Computed values

N on O's site near the interface of amorphous HfO2 on amorphous InGaZn4O7, 6.7 Å into the amorphous InGaZn4O7 from interface 1 | HSE06 (remark: one site in one model; a metastable level; the glass itself may hold the carrier; this method missed its lab check) | thermodynamic transition level ε(0/-1) relative to the valence band maximum of amorphous InGaZn₄O₇: 1.55 eV
O vacancy near the amorphous Al₂O₃/amorphous InGaZn₄O₇ interface, a-Al₂O₃ side, 0.1 Å from interface 1, local coordination 2 Al + 2 Zn | TASK (remark: one site in one model; a nearby site is lower; a lower state of another sort isn't counted; not converged with the cell's size; a lower structure may be missing; the same calculation in HSE06 missed its lab check) | thermodynamic transition level ε(+2/0) relative to the valence band maximum of amorphous InGaZn₄O₇: 2.05 eV